First-principles data

At the transition-state theory on rev-vdW-DF2//r²SCAN+rVV10 level, the reaction MoO2Cl2 → MoO2Cl* + Cl* on clean (110) facet of W (1.13 nm² cell, gas at 10 Pa) (remark: this method missed its lab check on sticking probabilities; an upper limit; no saddle was found) shows a log10 of the reaction probability per impingement at T = 250 °C of 0.0.

At the transition-state theory on optB88-vdW//r²SCAN+rVV10 level, the reaction O-H* + MoO2Br2 → O-MoO2Br* + HBr on TiN(111) terminated by a full O overlayer where the next N plane would sit, with one H per three O (0.93 nm² cell, gas at 10 Pa) (remark: r2SCAN+rVV10 missed its lab check on sticking probabilities; the path was followed in a higher electronic state) shows a log10 of the reaction probability per impingement at T = 250 °C of -2.2.

At the transition-state theory on rev-vdW-DF2//r²SCAN+rVV10 level, the reaction MoOCl4 → MoOCl3* + Cl* at a full inhibitor layer of trimethoxy(propyl)silane (bound by Si(nPr)(OMe)3 → SiC5H13O2* + CH2O* + ½ H2; 2.0 per nm²), less one molecule per cell, on bare Mo(110) (1.54 nm² cell, gas at 10 Pa) (remark: not checked against measurements; an upper limit; with estimated vibrations) shows a log10 of the reaction probability per impingement at T = 400 °C of 0.0.

According to transition-state theory on rev-vdW-DF2//r²SCAN+rVV10, the reaction [C2H3O2]* + Mo(C6H6)2 → [C2H3O2]Mo(C6H6)* + C6H6 at a full inhibitor layer of acetic acid (bound by AcOH + NH2* → C2H3O2* + NH3; 4.3 per nm²), less one molecule per cell, on amorphous Si3N4 with surface densities of 4.3 NH2 and 4.3 NH per nm² (1.16 nm² cell, gas at 10 Pa) (remark: not checked against measurements; a structure isn't fully relaxed; from a constrained structure, not a true saddle; its edge-sharing tetrahedra may be unusually reactive; one patch of a glass that a learned potential made; the slab has a lower form; the true top may be higher; with estimated vibrations) has a log10 of the reaction probability per impingement at T = 250 °C of -5.0.